DFT results

SeTeTi (space group R3m), two-dimensional crystal, thickness 1 layer / DFT (LDA) (remark: doubtful) / ionization energy 5.6 eV
ordered Sn₀.₅Si₀.₅O₂ (space group C222₁), (110) slab, film thickness 15.4 Å / DFT (LDA) / ionization energy 8.6 eV